Simulation summary

When an In atom (bonded to 5 O; to 6 O without the defect; 2.91 Å from the defect) at an O vacancy (charge 0; the missing O was bonded to 4 In; nearest metals In at 1.7 Å, In at 2.0 Å, In at 2.5 Å, In at 2.9 Å and Zn at 3.7 Å) in amorphous phase of In-Ga-Zn-O with 10:1:1 cation stoichiometry is calculated with LAK on r2SCAN geometries (remark: such values missed their lab check, which had only other elements; a learned potential made the glass; the sign means little, as η is near 1), the C_Q (e²qQ/h) of ¹¹⁵In is -172 MHz. We ran LAK on r2SCAN geometries on an In atom (bonded to 5 O; 3.66 Å from the defect) at an O vacancy (charge +2; the missing O was bonded to 2 In and 1 Zn; nearest metals In at 2.3 Å, Zn at 2.6 Å, Zn at 2.8 Å, In at 2.9 Å and Zn at 3.2 Å) in amorphous phase of In-Ga-Zn-O with 2:1:2 cation stoichiometry (remark: such values missed their lab check, which had only other elements; a learned potential made the glass) and found that its C_Q (e²qQ/h) of ¹¹⁵In is 274 MHz. We ran r2SCAN on an In atom (bonded to 6 O; 3.57 Å from the defect) at an O vacancy holding one H (charge -1; as H on metal; the missing O was bonded to 1 In and 2 Zn; nearest metals Zn at 1.7 Å, In at 1.9 Å, Zn at 2.0 Å, Zn at 3.1 Å and Zn at 3.4 Å) in amorphous indium-zinc oxide (1:1 In:Zn) (remark: such values missed their lab check, which had only other elements; a learned potential made the glass; it may ionize in a larger cell; metals trap two of the electrons, and in HSE06 such forms are almost never as stable as charge +1) and found that its C_Q (e²qQ/h) of ¹¹⁵In is 64 MHz and its η_Q is 0.50. When an In atom (bonded to 5 O at 2.08 to 2.19 Å) in amorphous indium-zinc oxide (5:1 In:Zn) (pristine, quenched model 5) is calculated with r2SCAN with semicore states (remark: such values missed their lab check, which had only other elements; a learned potential made the glass), the C_Q (e²qQ/h) of ¹¹⁵In is 210 MHz. We ran HSE06 on r2SCAN geometries on an In atom (bonded to 5 O; to 6 O without the defect; 2.37 Å from the defect) at an O vacancy with one H 4.1 Å away (charge -1; as H on metal; the missing O was bonded to 2 Ga and 1 Zn; the metals nearest to the vacant site are In at 2.0 Å, In at 2.1 Å, In at 2.4 Å, Ga at 2.8 Å and Ga at 3.5 Å) in InGaZnO₄ in the amorphous state (remark: such values missed their lab check, which had only other elements; a learned potential made the glass; it may ionize in a larger cell; metals trap two of the electrons, and in HSE06 such forms are almost never as stable as charge +1) and found that its C_Q (e²qQ/h) of ¹¹⁵In is -365 MHz. When an In atom (with a share of the trapped electrons; neighbours O at 2.10, 2.17, 2.25 and 2.38 Å; nearest metal In at 2.81 Å; 2.42 Å from the defect) at an O vacancy holding one H (charge -1; as H on metal; the missing O was bonded to 1 In, 1 Ga and 2 Zn; nearest metals Ga at 1.9 Å, Zn at 2.1 Å, In at 2.4 Å, Zn at 2.6 Å and In at 3.3 Å) in amorphous phase of In-Ga-Zn-O with 1:1:4 cation stoichiometry is calculated with HSE06 on r2SCAN geometries (remark: such values missed their lab check, which had only other elements; a learned potential made the glass; it may ionize in a larger cell; metals trap two of the electrons, and in HSE06 such forms are almost never as stable as charge +1; the sign means little, as η is near 1), the C_Q (e²qQ/h) of ¹¹⁵In is 335 MHz and the η_Q is 0.99. We ran HSE06 on r2SCAN geometries on an In atom (bonded to 4 O and 1 H; to 4 O without the defect; 2.03 Å from the defect) at an O vacancy holding one H (charge -1; as H on metal; the missing O was bonded to 2 In and 2 Zn; nearest metals In at 1.7 Å, In at 2.1 Å, Zn at 2.3 Å, Zn at 2.3 Å and In at 3.2 Å) in amorphous phase of In-Ga-Zn-O with 4:2:3 cation stoichiometry (remark: such values missed their lab check, which had only other elements; a learned potential made the glass; metals trap two of the electrons, and in HSE06 such forms are almost never as stable as charge +1) and found that its C_Q (e²qQ/h) of ¹¹⁵In is -365 MHz. When an In atom (neighbours O at 2.10, 2.11, 2.17, 2.27 and 2.35 Å; H at 1.89 Å; nearest metal Ga at 3.16 Å; 1.89 Å from the defect) at an O vacancy holding one H (charge +1; as H on metal; the missing O was bonded to 3 In and 1 Ga; nearest metals In at 2.2 Å, In at 2.2 Å, In at 2.2 Å, Ga at 2.3 Å and Ga at 4.0 Å) in amorphous indium-gallium oxide (2:1 In:Ga) is calculated with HSE06 on r2SCAN geometries (remark: such values missed their lab check, which had only other elements; a learned potential made the glass; the sign means little, as η is near 1), the C_Q (e²qQ/h) of ¹¹⁵In is -181 MHz and the η_Q is 0.92. We ran LAK on r2SCAN geometries on an In atom (bonded to 6 O; 3.69 Å from the defect) at interstitial H (charge -1; as H on metal; nearest metals Ga at 1.5 Å, In at 2.2 Å, Ga at 2.7 Å, Ga at 3.1 Å and Ga at 3.2 Å) in amorphous indium-gallium oxide (1:5 In:Ga) (remark: such values missed their lab check, which had only other elements; a learned potential made the glass; usually not the lowest form at this charge) and found that its C_Q (e²qQ/h) of ¹¹⁵In is 233 MHz. When an In atom (bonded to 5 O; 3.30 Å from the defect) at interstitial H (charge -1; as H on metal; nearest metals Zn at 1.7 Å, In at 1.8 Å, In at 2.6 Å, In at 3.3 Å and Ga at 3.7 Å) in amorphous phase of In-Ga-Zn-O with 3:2:1 cation stoichiometry is calculated with r2SCAN (remark: such values missed their lab check, which had only other elements; a learned potential made the glass; usually not the lowest form at this charge), the C_Q (e²qQ/h) of ¹¹⁵In is -193 MHz and the η_Q is 0.54. We ran LAK on r2SCAN geometries on an In atom (with a share of the trapped electrons; neighbours O at 2.16, 2.23, 2.25, 2.37 and 2.56 Å; nearest metal Zn at 2.91 Å; 3.02 Å from the defect) at interstitial H (charge -1; as a hydroxyl; nearest metals In at 2.4 Å, In at 2.5 Å, Zn at 2.6 Å, Zn at 2.8 Å and In at 3.0 Å) in amorphous indium-zinc oxide (1:3 In:Zn) (remark: such values missed their lab check, which had only other elements; a learned potential made the glass; it may ionize in a larger cell; metals trap two of the electrons, and in HSE06 such forms are almost never as stable as charge +1) and found that its C_Q (e²qQ/h) of ¹¹⁵In is 128 MHz and its η_Q is 0.18. When an In atom (with a share of the trapped electrons; neighbours O at 2.10, 2.14 and 2.30 Å; nearest metal Zn at 2.93 Å; 1.77 Å from the defect) at an O vacancy (charge 0; the missing O was bonded to 1 In and 3 Zn; nearest metals In at 1.8 Å, Zn at 1.9 Å, Zn at 2.1 Å, Zn at 2.7 Å and Zn at 3.7 Å) in amorphous phase of In-Ga-Zn-O with 5:1:6 cation stoichiometry is calculated with LAK on r2SCAN geometries (remark: such values missed their lab check, which had only other elements; a learned potential made the glass; the sign means little, as η is near 1), the C_Q (e²qQ/h) of ¹¹⁵In is -313 MHz and the η_Q is 0.89. We ran r2SCAN on an In atom (bonded to 5 O; to 4 O without the defect; 3.88 Å from the defect) at an O vacancy holding two H (charge 0; as two H on metals; the missing O was bonded to 2 In and 2 Ga; nearest metals Ga at 1.8 Å, In at 2.3 Å, Ga at 2.5 Å, In at 2.6 Å and Ga at 3.5 Å) in amorphous indium-gallium oxide (3:1 In:Ga) (remark: such values missed their lab check, which had only other elements; a learned potential made the glass) and found that its C_Q (e²qQ/h) of ¹¹⁵In is -304 MHz and its η_Q is 0.38. When an In atom (bonded to 6 O; 3.55 Å from the defect) at an O vacancy (charge +2; the missing O was bonded to 2 In and 1 Ga; nearest metals Ga at 1.8 Å, In at 2.0 Å, In at 2.5 Å, In at 3.4 Å and Zn at 3.5 Å) in amorphous phase of In-Ga-Zn-O with 3:1:1 cation stoichiometry is calculated with LAK on r2SCAN geometries (remark: such values missed their lab check, which had only other elements; a learned potential made the glass; includes a lasting rearrangement of the glass), the C_Q (e²qQ/h) of ¹¹⁵In is 73 MHz. We ran LAK on r2SCAN geometries on an In atom (bonded to 5 O at 2.07 to 2.20 Å) in amorphous indium-zinc oxide (1:2 In:Zn) (pristine, quenched model 4) (remark: such values missed their lab check, which had only other elements; a learned potential made the glass) and found that its C_Q (e²qQ/h) of ¹¹⁵In is -209 MHz. When an In atom (bonded to 5 O; to 6 O without the defect; 2.25 Å from the defect) at an O vacancy (charge 0; the missing O was bonded to 2 In and 1 Ga; nearest metals Ga at 1.6 Å, In at 2.0 Å, In at 2.3 Å, In at 3.6 Å and In at 3.7 Å) in amorphous indium-gallium oxide (1:1 In:Ga) is calculated with r2SCAN (remark: such values missed their lab check, which had only other elements; a learned potential made the glass), the C_Q (e²qQ/h) of ¹¹⁵In is -322 MHz and the η_Q is 0.69.